Relaxed structures from a DFT study of one Nb atom on free-standing monolayer 1H-WSe2 with O in place of one Se of the upper face

They can include metastable forms and reference structures, such as a clean host or a free molecule. Learned potentials proposed many of the starting structures, and made any amorphous part.

A slab (NbOSe53W27, net moment 3 μB), relaxed in r2SCAN+rVV10:
82
Lattice="14.8463 8.5715 0 -14.8463 8.5715 0 0 0 17" pbc="T T F"
Se 0.008 0.184 6.613
Se 1.648 3.127 6.728
Se -1.675 3.074 6.756
Se -5.195 14.142 6.844
Se -1.915 14.119 6.841
Se 5.164 14.136 6.827
Se 1.836 14.17 6.842
Se 4.895 2.824 6.922
Se -3.321 5.761 6.935
Se 3.292 5.789 6.927
Se -0.022 5.868 6.889
Se -11.62 8.523 6.912
Se -8.293 8.505 6.942
Se -5.006 8.544 6.947
Se -1.693 8.623 6.945
Se 1.652 8.632 6.943
Se 4.972 8.565 6.95
Se -0.033 11.443 6.92
Se 3.363 11.392 6.947
Se 9.93 11.373 6.939
Se -6.543 5.659 6.955
Se 6.512 5.674 6.953
Se 8.276 8.507 6.96
Se 11.623 8.493 6.967
Se -6.708 11.341 6.954
Se 6.677 11.338 6.957
Se -3.417 11.369 6.956
W -1.521 1.308 8.449
W 1.531 1.377 8.424
W 1.345 16.026 8.404
W -0.014 3.945 8.516
Nb -1.279 15.896 8.485
W -3.268 3.832 8.578
W 6.505 3.761 8.615
W 3.246 3.854 8.563
W -8.211 6.587 8.614
W 8.169 6.583 8.625
W -4.951 6.659 8.624
W -1.671 6.72 8.594
W 1.633 6.726 8.59
W 4.918 6.677 8.622
W -9.957 9.486 8.577
W -6.671 9.451 8.624
W -3.38 9.497 8.622
W 3.334 9.52 8.618
W 6.638 9.457 8.631
W 9.947 9.471 8.601
W -0.021 9.565 8.604
W -5.097 12.323 8.622
W -1.724 12.29 8.597
W 1.653 12.312 8.579
W 5.054 12.329 8.615
W 8.308 12.322 8.622
W -3.665 14.948 8.59
W 3.633 14.949 8.562
O 0.053 0.272 9.466
Se -11.761 8.514 10.098
Se 11.751 8.506 10.129
Se -0.017 5.792 10.246
Se 1.69 14.281 10.176
Se 4.841 2.805 10.25
Se -1.593 2.957 10.278
Se 1.581 2.985 10.276
Se -6.552 5.66 10.291
Se -3.289 5.721 10.269
Se 3.258 5.737 10.263
Se 6.507 5.664 10.293
Se -8.34 8.514 10.271
Se -5.004 8.543 10.305
Se 8.307 8.513 10.282
Se -1.677 8.604 10.271
Se 1.64 8.611 10.268
Se 4.96 8.562 10.303
Se -6.716 11.346 10.292
Se -3.392 11.387 10.275
Se 3.329 11.423 10.266
Se 6.673 11.351 10.294
Se 9.975 11.369 10.265
Se -0.022 11.457 10.269
Se -1.825 14.186 10.282
Se -5.156 14.157 10.387
Se 5.103 14.164 10.374

A slab (NbOSe53W27, net moment 3 μB), relaxed in r2SCAN+rVV10:
82
Lattice="14.8463 8.5715 0 -14.8463 8.5715 0 0 0 17" pbc="T T F"
Se 0.024 0.544 6.268
Se -1.929 13.946 6.512
Se -1.72 3.157 6.65
Se 11.592 8.511 6.738
Se 1.713 3.022 6.764
Se 9.876 11.439 6.828
Se -5.116 14.163 6.788
Se -6.617 5.718 6.939
Se 3.31 5.734 6.916
Se 6.549 5.652 6.932
Se -3.349 5.819 6.882
Se 0.002 5.845 6.851
Se 4.956 8.549 6.921
Se 8.24 8.521 6.859
Se -1.67 8.619 6.938
Se 1.664 8.598 6.933
Se -3.382 11.328 6.92
Se 6.592 11.399 6.936
Se -11.593 8.44 7.001
Se -8.32 8.541 6.999
Se -5.012 8.579 6.96
Se -9.924 11.353 6.956
Se -6.673 11.359 6.96
Se 0.062 11.417 6.967
Se 3.295 11.444 7.012
Se 4.96 14.225 6.964
Se 1.481 14.388 7.372
Nb -0.907 15.869 7.675
W -1.601 1.282 8.233
W 1.485 1.119 8.37
W -0.027 3.893 8.435
W 9.947 9.497 8.449
W -3.432 15.042 8.382
W -3.307 3.865 8.48
W 8.245 6.616 8.549
W -1.674 12.294 8.517
W 3.274 3.812 8.568
W -8.25 6.619 8.645
W 4.945 6.65 8.597
W -4.97 6.679 8.604
W -1.666 6.697 8.559
W 1.65 6.685 8.573
W -10 9.474 8.637
W -3.346 9.506 8.627
W 0.005 9.516 8.617
W 3.333 9.486 8.615
W 6.635 9.473 8.57
W -8.298 12.336 8.624
W -5.006 12.359 8.577
W 8.275 12.352 8.562
W -6.654 9.49 8.652
W 4.997 12.346 8.661
W 1.67 12.297 8.756
W 3.457 15.064 8.777
O -0.123 0.323 9.36
W 0.882 15.731 9.445
Se 11.742 8.544 9.917
Se -1.459 14.422 9.941
Se -1.643 2.903 10.125
Se 1.541 2.87 10.158
Se -3.298 5.703 10.219
Se -0.017 5.713 10.195
Se 3.279 5.701 10.249
Se 8.356 8.546 10.179
Se 9.965 11.364 10.156
Se -4.936 14.275 10.237
Se 4.865 2.822 10.282
Se -6.557 5.658 10.27
Se 6.601 5.698 10.254
Se -11.863 8.528 10.268
Se -8.328 8.54 10.309
Se 1.658 8.547 10.273
Se 5.002 8.532 10.266
Se -4.981 8.554 10.307
Se -1.663 8.554 10.268
Se 3.383 11.304 10.331
Se -6.631 11.415 10.288
Se -0.075 11.395 10.301
Se 6.684 11.352 10.26
Se -3.319 11.453 10.25
Se 5.112 14.185 10.408
Se 1.982 13.959 10.732

A slab (NbOSe53W27, net moment 1 μB), relaxed in r2SCAN+rVV10:
82
Lattice="14.8463 8.5715 0 -14.8463 8.5715 0 0 0 17" pbc="T T F"
Nb -0.001 15.144 5.962
Se -0.001 0.156 7.298
Se -1.755 14.218 7.546
Se 1.753 14.218 7.546
Se -1.675 2.877 7.636
Se 1.673 2.877 7.636
Se -11.534 8.608 7.613
Se 11.532 8.608 7.613
Se -4.962 2.874 7.684
Se 4.96 2.874 7.684
Se -9.863 5.715 7.66
Se -6.592 5.721 7.704
Se -3.304 5.719 7.699
Se -0.001 5.726 7.677
Se 3.302 5.719 7.699
Se 6.59 5.721 7.704
Se 9.861 5.715 7.66
Se -8.243 8.581 7.693
Se -4.953 8.569 7.71
Se -1.656 8.564 7.7
Se 1.654 8.564 7.7
Se 4.951 8.569 7.71
Se 8.241 8.581 7.693
Se -6.602 11.429 7.7
Se -3.312 11.407 7.681
Se -0.001 11.399 7.652
Se 3.31 11.407 7.681
Se 6.6 11.429 7.7
W -0.001 15.365 9.096
W -1.563 0.905 9.212
W 1.561 0.905 9.212
W -3.297 3.797 9.345
W -0.001 3.79 9.304
W 3.295 3.797 9.345
W -11.544 6.703 9.278
W 11.542 6.703 9.278
W -9.919 9.535 9.333
W 9.917 9.535 9.333
W -4.941 12.394 9.346
W -1.631 12.373 9.314
W 1.629 12.373 9.314
W 4.939 12.394 9.346
W -6.6 3.815 9.366
W 6.598 3.815 9.366
W -8.253 6.674 9.356
W -4.946 6.665 9.376
W -1.647 6.656 9.362
W 1.645 6.656 9.362
W 4.944 6.665 9.375
W 8.251 6.674 9.356
W -6.603 9.529 9.37
W -3.3 9.526 9.368
W -0.001 9.524 9.354
W 3.298 9.526 9.368
W 6.601 9.529 9.37
O -0.001 17.122 10.181
Se -11.653 8.583 10.945
Se 11.651 8.583 10.945
Se -1.561 14.393 10.864
Se 1.559 14.393 10.864
Se -4.935 2.848 11.018
Se -1.608 2.76 10.954
Se 1.606 2.76 10.954
Se 4.933 2.848 11.018
Se -9.944 5.744 10.994
Se -6.609 5.72 11.033
Se -3.287 5.69 11.029
Se -0.001 5.669 11.01
Se 3.285 5.69 11.029
Se 6.607 5.72 11.033
Se 9.942 5.744 10.994
Se -8.282 8.581 11.02
Se -4.95 8.577 11.038
Se -1.645 8.568 11.027
Se 1.643 8.568 11.027
Se 4.948 8.577 11.038
Se 8.28 8.581 11.02
Se -6.586 11.443 11.026
Se 6.584 11.443 11.026
Se -3.275 11.462 11.009
Se -0.001 11.453 11.002
Se 3.273 11.462 11.009

A slab (NbOSe53W27, net moment 1 μB), relaxed in r2SCAN+rVV10:
82
Lattice="14.8463 8.5715 0 -14.8463 8.5715 0 0 0 17" pbc="T T F"
Se -1.627 2.988 6.543
Se 11.453 8.501 6.542
Se -4.95 2.868 6.59
Se -9.885 5.717 6.598
Se -6.588 5.735 6.591
Se 6.591 5.709 6.641
Se -3.298 5.772 6.6
Se -11.544 8.587 6.623
Se -8.237 8.592 6.614
Se -4.934 8.616 6.623
Se -1.641 8.595 6.641
Se 1.641 8.572 6.64
Se 4.926 8.551 6.623
Se 8.207 8.557 6.6
Se 3.295 11.423 6.614
Se 6.594 11.424 6.591
Se -6.595 11.45 6.64
Se 1.646 14.29 6.623
Se -0.1 0.068 6.738
Se 1.643 2.814 6.689
Se 4.937 2.869 6.653
Se 0.017 5.726 6.658
Se 3.289 5.689 6.659
Se -0.008 11.448 6.653
Se -3.274 11.465 6.659
Se -4.942 14.28 6.658
Se -1.607 14.328 6.689
W -1.948 1.134 8.169
W -6.604 3.822 8.248
W -3.283 3.865 8.247
W 9.866 9.497 8.247
W -0.005 3.82 8.328
W 3.286 3.79 8.337
W 6.597 3.812 8.313
W -11.524 6.663 8.277
W -8.234 6.674 8.264
W -4.952 6.698 8.271
W -1.654 6.687 8.3
W 1.659 6.677 8.32
W 4.941 6.658 8.309
W 8.236 6.674 8.3
W 11.544 6.681 8.328
W -13.155 9.45 8.335
W -9.882 9.519 8.297
W -6.593 9.54 8.292
W -3.287 9.55 8.309
W 0.005 9.538 8.313
W 3.296 9.525 8.292
W 6.578 9.526 8.271
W -4.945 12.383 8.32
W -1.631 12.417 8.337
W 1.671 12.385 8.297
W 4.958 12.38 8.264
W 0.093 15.254 8.335
O -14.286 8.258 9.652
Se -4.954 2.87 9.893
Se -9.869 5.707 9.932
Se -6.593 5.716 9.926
Se -3.323 5.744 9.944
Se -8.227 8.562 9.95
Se 8.219 8.592 9.944
Se 3.326 11.43 9.95
Se 6.608 11.438 9.926
Se 1.618 2.783 10.006
Se -1.673 2.987 10.04
Se 0.002 5.746 9.977
Se 3.298 5.707 9.989
Se 6.597 5.72 9.975
Se 9.88 5.712 9.977
Se -11.479 8.538 9.978
Se 11.431 8.541 10.04
Se -4.947 8.586 9.956
Se -1.647 8.585 9.975
Se 1.658 8.588 9.977
Se 4.945 8.577 9.956
Se -9.891 11.415 9.98
Se -6.6 11.427 9.977
Se -3.286 11.448 9.989
Se 0.023 11.444 9.98
Se 1.721 14.258 9.978
Se -1.593 14.365 10.006
Nb -0.919 0.54 10.458

A slab (NbOSe53W27, net moment 3 μB), relaxed in r2SCAN+rVV10:
82
Lattice="14.8463 8.5715 0 -14.8463 8.5715 0 0 0 17" pbc="T T F"
Se 11.464 8.108 5.76
W 11.614 9.443 7.601
Se 0.012 17.129 7.592
Se -4.892 2.853 7.715
Se -1.658 2.872 7.72
Se -11.516 8.582 7.746
Se 1.664 14.28 7.746
Se 1.685 2.834 7.772
Se -9.868 5.708 7.77
Se -6.572 5.699 7.793
Se -3.275 5.729 7.78
Se 0.034 5.703 7.794
Se 3.328 5.709 7.807
Se 6.631 5.728 7.819
Se 9.95 5.789 7.812
Se -8.217 8.584 7.781
Se -4.921 8.587 7.791
Se -1.623 8.579 7.795
Se 1.674 8.579 7.8
Se 4.977 8.568 7.825
Se 8.274 8.571 7.849
Se -9.866 11.439 7.792
Se 3.32 11.429 7.797
Se 6.614 11.405 7.808
Se -6.561 11.459 7.795
Se -3.268 11.462 7.79
Se 0.015 11.45 7.786
Se -1.643 14.359 7.77
W -3.286 3.819 9.449
W -11.532 6.674 9.414
W -8.229 6.672 9.441
W -4.92 6.668 9.449
W 11.599 6.831 9.432
W -13.23 9.454 9.373
W -9.881 9.525 9.441
W -1.621 12.432 9.447
W 1.664 12.405 9.446
W 0.049 15.332 9.37
W 0.031 3.774 9.451
W 3.314 3.786 9.458
W -1.624 6.657 9.452
W 1.673 6.666 9.462
W 4.967 6.659 9.486
W 8.281 6.68 9.493
W -6.573 9.54 9.453
W -3.27 9.546 9.455
W 0.022 9.541 9.457
W 3.315 9.531 9.472
W 6.615 9.524 9.504
W 9.91 9.518 9.544
W -8.22 12.385 9.467
W -4.907 12.414 9.46
W 4.97 12.389 9.458
W 8.276 12.352 9.463
Nb -1.472 0.879 9.576
O -14.709 8.506 10.448
Se 1.644 2.762 11.093
Se -4.915 2.883 11.146
Se -9.892 5.737 11.102
Se -6.583 5.709 11.106
Se -3.275 5.717 11.118
Se 0.031 5.687 11.114
Se 3.306 5.689 11.134
Se 6.625 5.703 11.146
Se -11.578 8.568 11.081
Se -8.232 8.577 11.11
Se -4.923 8.582 11.114
Se -1.625 8.576 11.115
Se 1.66 8.577 11.129
Se -9.879 11.415 11.12
Se -6.557 11.445 11.124
Se 6.619 11.449 11.139
Se -3.256 11.466 11.118
Se 0.016 11.465 11.114
Se 3.307 11.455 11.124
Se -4.849 14.338 11.107
Se -1.597 14.403 11.071
Se 1.642 14.352 11.086
Se -1.615 2.888 11.164
Se 8.232 8.539 11.205
Se 4.948 8.569 11.151
Se 11.591 8.599 11.24

A slab (NbOSe53W27, net moment 3 μB), relaxed in r2SCAN+rVV10:
82
Lattice="14.8463 8.5715 0 -14.8463 8.5715 0 0 0 17" pbc="T T F"
Se -14.574 8.418 6.573
Se -3.292 6.021 6.692
Se -11.396 8.519 6.829
Se 8.075 8.452 6.848
Se 1.758 14.179 6.84
Se 1.703 2.804 6.892
Se -6.576 5.729 6.913
Se 0.004 5.693 6.936
Se 3.284 5.685 6.938
Se 6.56 5.668 6.942
Se 9.891 5.718 6.942
Se 1.646 8.548 6.931
Se -8.193 8.569 6.898
Se -1.609 8.644 6.921
Se -4.948 8.684 6.896
Se -9.87 11.404 6.902
Se 0.036 11.429 6.91
Se 3.333 11.372 6.918
Se 6.613 11.384 6.946
Se -6.589 11.457 6.917
Se -3.272 11.473 6.923
Se 5.022 14.228 6.891
Se -1.602 14.284 6.891
Se -1.617 2.888 6.954
Se 4.901 8.528 6.951
Se 11.525 8.577 6.991
Se 9.864 11.379 6.981
Nb -1.093 0.651 8.492
W -3.438 4.39 8.476
W -13.084 9.363 8.459
W 0.169 15.222 8.461
W 3.369 15.196 8.521
W 3.324 3.748 8.573
W -6.617 3.831 8.603
W 0.084 3.767 8.595
W 1.63 6.648 8.602
W 4.918 6.622 8.615
W 8.19 6.626 8.621
W -8.216 6.669 8.569
W -1.666 6.721 8.559
W -4.944 6.793 8.559
W -9.845 9.492 8.561
W 3.276 9.495 8.61
W 6.548 9.461 8.626
W -6.589 9.565 8.584
W -3.282 9.576 8.583
W 0.033 9.552 8.595
W -8.252 12.345 8.596
W 4.967 12.341 8.588
W -4.943 12.391 8.594
W -1.592 12.409 8.576
W 1.701 12.35 8.574
W -3.263 15.189 8.591
W -3.22 1.963 8.691
W 9.496 9.277 8.653
O 0.358 16.928 9.596
Se 1.708 2.691 10.194
Se -9.866 5.698 10.226
Se -0.027 5.669 10.242
Se -6.574 5.761 10.24
Se -11.502 8.505 10.209
Se -8.221 8.565 10.247
Se -1.625 8.618 10.242
Se -3.254 11.475 10.25
Se 1.717 14.287 10.21
Se -1.513 14.353 10.202
Se -1.379 2.568 10.329
Se -4.959 2.866 10.292
Se 3.266 5.647 10.261
Se 6.554 5.644 10.282
Se -3.302 5.917 10.344
Se 1.631 8.547 10.278
Se 4.884 8.527 10.287
Se 11.539 8.514 10.275
Se -4.944 8.658 10.257
Se -9.891 11.375 10.251
Se -6.588 11.44 10.269
Se 3.316 11.41 10.267
Se 6.6 11.416 10.268
Se 0.037 11.454 10.255
Se -4.929 14.273 10.262
Se 8.055 8.439 10.427

A slab (NbOSe53W27, net moment 3 μB), relaxed in r2SCAN+rVV10:
82
Lattice="14.8463 8.5715 0 -14.8463 8.5715 0 0 0 17" pbc="T T F"
Se -0.001 16.478 5.634
Nb -0.001 0.735 7.489
Se -1.626 2.82 7.959
Se 1.624 2.82 7.959
Se -9.912 5.727 8.012
Se -6.604 5.722 8.018
Se -3.301 5.701 8.016
Se -0.001 5.714 8.001
Se 3.299 5.701 8.017
Se 6.602 5.722 8.018
Se 9.91 5.727 8.012
Se -11.605 8.575 8.007
Se -8.271 8.581 8.022
Se -4.949 8.583 8.019
Se -1.651 8.583 8.015
Se 1.649 8.583 8.015
Se 4.947 8.583 8.019
Se 8.269 8.581 8.022
Se 11.603 8.575 8.007
Se -9.894 11.425 8.012
Se -6.596 11.436 8.02
Se 6.594 11.436 8.02
Se 9.892 11.425 8.012
Se -3.282 11.462 8.016
Se -0.001 11.459 8.011
Se 3.28 11.462 8.016
Se -1.604 14.364 7.996
Se 1.602 14.364 7.996
W -0.001 15.499 9.589
W -6.595 3.813 9.682
W -3.291 3.773 9.674
W -0.001 3.792 9.664
W 3.29 3.773 9.674
W 6.593 3.813 9.682
W -11.573 6.692 9.67
W -8.261 6.673 9.682
W -4.947 6.668 9.679
W -1.647 6.66 9.671
W 1.645 6.66 9.671
W 4.945 6.669 9.679
W 8.259 6.673 9.682
W 11.571 6.692 9.67
W -13.306 9.436 9.688
W 13.304 9.436 9.688
W -9.937 9.533 9.684
W -6.606 9.53 9.682
W -3.295 9.545 9.679
W -0.001 9.542 9.677
W 3.293 9.545 9.679
W 6.604 9.53 9.682
W 9.934 9.533 9.684
W -4.941 12.397 9.679
W -1.628 12.433 9.676
W 1.626 12.433 9.676
W 4.939 12.397 9.679
O -0.001 0.037 10.768
Se -1.608 2.807 11.34
Se 1.606 2.807 11.34
Se -4.934 2.859 11.348
Se 4.932 2.859 11.348
Se -9.923 5.729 11.341
Se -6.601 5.722 11.345
Se -3.293 5.69 11.333
Se -0.001 5.696 11.331
Se 3.291 5.69 11.333
Se 6.599 5.722 11.345
Se 9.921 5.729 11.341
Se -8.269 8.581 11.343
Se -4.946 8.58 11.342
Se -1.649 8.575 11.337
Se 1.647 8.576 11.337
Se 4.944 8.581 11.342
Se 8.267 8.581 11.343
Se -6.595 11.438 11.345
Se 6.593 11.438 11.345
Se -3.278 11.465 11.341
Se -0.001 11.462 11.341
Se 3.276 11.465 11.341
Se -1.568 14.399 11.306
Se 1.566 14.399 11.306
Se -11.595 8.558 11.366
Se 11.593 8.558 11.366

A slab (NbOSe53W27, net moment 3 μB), relaxed in r2SCAN+rVV10:
82
Lattice="14.8463 8.5715 0 -14.8463 8.5715 0 0 0 17" pbc="T T F"
Se 0.258 0.735 6.419
Se -2.139 13.721 6.632
Se 11.655 8.508 6.9
Nb -0.82 15.742 6.926
Se -1.65 3.025 6.988
Se -5.117 14.164 7.026
Se -4.939 2.858 7.078
Se 1.795 3.065 7.098
Se 0.024 5.788 7.14
Se -11.493 8.599 7.112
Se 8.255 8.551 7.087
Se 0.002 11.347 7.116
Se 6.585 11.434 7.143
Se -6.615 5.702 7.169
Se -3.314 5.736 7.163
Se 6.565 5.693 7.169
Se 3.336 5.769 7.182
Se -4.992 8.51 7.207
Se -1.671 8.537 7.19
Se -8.256 8.553 7.195
Se 1.667 8.57 7.173
Se 4.959 8.577 7.159
Se -3.412 11.213 7.164
Se -9.872 11.438 7.187
Se -6.648 11.355 7.182
Se 3.279 11.441 7.162
Se 4.901 14.305 7.176
Se 1.437 14.381 7.28
W -1.418 1.055 8.474
W -3.36 15.049 8.547
W 1.665 1.086 8.635
W 0.028 3.846 8.739
W 9.984 9.486 8.677
W -1.699 12.235 8.722
W -3.277 3.782 8.76
W -8.267 6.643 8.844
W -1.643 6.643 8.84
W 8.259 6.647 8.772
W -11.599 6.717 8.835
W 1.67 6.681 8.846
W -9.908 9.53 8.844
W -0.002 9.496 8.833
W 3.316 9.532 8.83
W 6.634 9.517 8.792
W -4.988 12.331 8.799
W 1.584 12.34 8.816
W 8.266 12.348 8.794
W 4.93 12.39 8.822
W 3.354 3.873 8.855
W -4.969 6.62 8.859
W 4.968 6.692 8.85
W -3.341 9.429 8.883
W -6.621 9.481 8.879
W -8.244 12.37 8.857
W 0.111 15.57 9.121
O 0.089 0.281 9.685
Se 11.785 8.495 10.145
Se -1.672 14.262 10.299
Se -1.583 2.755 10.357
Se 1.644 2.861 10.426
Se -11.663 8.638 10.448
Se 8.366 8.574 10.4
Se 9.956 11.328 10.4
Se -4.899 14.288 10.405
Se -6.616 5.646 10.501
Se -3.288 5.635 10.486
Se 0.014 5.681 10.483
Se 6.641 5.735 10.494
Se 3.323 5.753 10.533
Se -8.29 8.538 10.527
Se -1.637 8.526 10.525
Se 1.666 8.583 10.506
Se 4.995 8.605 10.494
Se -9.887 11.428 10.529
Se -6.596 11.413 10.521
Se -3.318 11.394 10.475
Se -0.056 11.411 10.47
Se 3.278 11.438 10.483
Se 6.613 11.414 10.462
Se 4.903 14.297 10.49
Se -4.983 8.502 10.556
Se 1.695 14.23 10.581
